WCoNi2 [I-4m2], neutral Ni-on-W antisite, 32-atom cell by DFT (PBEsol) -> average DOS within approximately ±0.4 eV of the Fermi level 1.025 states/eV per atom
CoPd2Pt2Ni4 [Imm2] by r2SCAN meta-GGA -> average bond length from Pd to its 12 closest atoms 2.649 Å
Co2AlSi2 [P-3m1] by rev-vdW-DF2 -> average DOS within approximately ±0.4 eV of the Fermi level 0.336 states/eV per atom
TbIr2Si2 [I4/mmm], (100) surface, 8.1 Å film by DFT (PBEsol) -> workfunction 4.4 eV